tetragonal TiRhCo₂ (#123), Ir on the Rh site (Ir_Rh), 1/8 substitution
functional: GGA-PBEsol
substitution energy: -0.27 eV

hexagonal Zr₄SnC₂Sb (#187), neutral Zr vacancy defect (Vac_Zr) (site 2 of 2), 32-atom host supercell, chemical potentials taken from the elemental phases
functional: PET-OMat-S (machine-learned potential)
formation energy: 4.20 eV

rock-salt YbP, neutral P vacancy defect (Vac_P), 32-atom host supercell
functional: HSE06 hybrid DFT
N(E) within ~0.4 eV of EF: 1.060 states/eV per atom

(001) orthorhombic FeAl₅ surface (#51), 13.9 Å slab
functional: MACE-MPA-0 (machine-learned potential)
surface energy σ: 1.11 J/m2

(112̄0) hexagonal BaZnGe surface (#194), 4.4 Å slab
functional: GGA-PBEsol
ionization potential: 2.82 eV

tetragonal Ti₄IrAu (#123)
functional: PET-MAD-S 1.6 (machine-learned potential)
VRH shear modulus G: 59.44 GPa
isotropic Young's modulus in the Voigt–Reuss–Hill (VRH) scheme: 155.0 GPa
elastic constant C11: 203.9 GPa
elastic constant C12: 92.73 GPa
elastic constant C13: 115.8 GPa
elastic constant C33: 143.1 GPa

monoclinic Sc₈P₃S₄ (#12)
functional: MS-B86bl
N(E) within ~0.4 eV of EF: 0.388 states/eV per atom

orthorhombic RuB₂ (#59), Lu on the Ru site (Lu_Ru), 1/8 substitution
functional: DFT-LDA
N(E) within ~0.4 eV of EF: 0.291 states/eV per atom

tetragonal BaGa (#139), Sn on the Ga site (Sn_Ga), 25% Sn doping
functional: r2SCAN meta-GGA
remark: doubtful: the cells may differ in a second way, such as a distortion that only some of them made, so their differences needn't come from the stated change
N(E) within ~0.4 eV of EF: 0.601 states/eV per atom

(110) cubic IrNiSi surface (#216), 7.7 Å slab
functional: r2SCAN meta-GGA
N(E) within ~0.2 eV of EF: 0.591 states/eV per atom

Ga4Al4Se7S (P3m1), neutral Al vacancy (site 2 of 4), 48-atom cell
functional: HSE06+D3(BJ)
theoretical E_gap (HOMO-LUMO): 0.000 eV

monoclinic Te₄As₃PS₂ (#8)
functional: DFT-LDA
electron effective mass m*: 0.08 mₑ